ScCuIn [F-43m] | WC | volume: 19.7 Å^3/atom
Bi2H2ClI3 [P3m1] | LDA | heat of formation: -0.48 eV/atom
RbScC2O6 [R-3] | HSE06 | effective mass of electrons: 1.13 m0
CaLaIrCu [Amm2] | r2SCAN | electron-phonon coupling constant λ: 0.308 | electron mean free path at 300 K: 7.312 nm
Ir4Ga3Ge [P4/mmm] | vdW-DF-C09 | electronic DOS in a window of about ±0.2 eV centered on the Fermi energy: 0.326 states/eV per atom
Ge3N2 [R-3m] | HSE06 | heat of formation: 0.64 eV/atom
Pb4S3Se [I4/mmm] | TASK | effective mass of electrons: 0.21 m0
Ga3AlAs2Bi2 [Pmm2] | HSE06 | calculated band gap: 0.00 eV
Rb2NaTeH [P4/mmm] | PET-OMat-S (machine-learned potential) | elastic stiffness constant C44: 13.93 GPa | Poisson's ratio ν_H in the Hill approximation: 0.237 | polycrystalline P-wave velocity: 2.933 km s⁻¹ | transverse acoustic velocity v_T in polycrystalline form: 1.722 km s⁻¹ | Debye temperature Θ_D from the average sound velocity: 178.7 K
LuVN2 [P63/mmc] | r2SCAN (remark: without LO-TO splitting) | highest-frequency Γ mode without LO–TO splitting: 712 cm^-1
Mo3WSe12 [R-3] | r2SCAN | volume: 22.0 Å^3/atom
YBrCl2 [P1] | rVV10 (remark: doubtful: it relaxed to a cell whose proportions differ from the given one's by over 8%) | volume: 31.6 Å^3/atom
Nb3CN2 [Amm2] | PBEsol | polycrystalline P-wave velocity: 8.124 km s⁻¹ | transverse acoustic velocity v_T in polycrystalline form: 4.588 km s⁻¹ | Debye temperature Θ_D from the average sound velocity: 673.3 K
ZnCdAl2Br8 [P1] | r2SCAN+D3(BJ) (remark: without LO-TO splitting) | highest-frequency Γ mode without LO–TO splitting: 448 cm^-1
Sr2KTl3O4 [Cm] | r2SCAN+D3(BJ) | transverse acoustic velocity v_T in polycrystalline form: 1.577 km s⁻¹ | Debye temperature Θ_D from the average sound velocity: 191.1 K
La2GeCN4F2 [C2/m] | DD-RSH-CAM+SOC | calculated band gap: 4.27 eV